Within r2SCAN meta-GGA, tetragonal GaIr4Si3Zr2 (space group P-4m2, #115) is found to have an energy of formation of -0.93 eV per atom.
Ba5P2O2 (space group Fmmm) was studied in r2SCAN+rVV10, where its mean Bader charge (Ba) equals 1.36 e, its mean Bader charge (P) equals -1.93 e and its mean Bader charge (O) equals -1.47 e.